Simulation summary

GaNi₈B₁₅O₃₂ (P1) by r2SCAN+U → volume 7.9 Å³/atom